compound	space group	system	method	cell volume per atom [Å³ per atom]
orthorhombic BiNiO3	No. 62	(001)-plane biaxial strain: +1%	LDA	10.8